Crystal, Symmetry, System, Method, Remark, ²⁵Mg nuclear quadrupole coupling constant [MHz], Local spin population from Voronoi analysis [electrons]
MgO, "Fm-3m, cubic", "H–Na defect pair (H_i–Na_Mg), charge -1, spin 1/2, about C3v symmetry, nucleus: Mg with 6 O at 2.05 to 2.14 Å, 3.45 Å from the atom with the most spin, mean of 6 alike", PBEsol on HSE06 geometries, this charge is never the stable one, -2.45, 0.002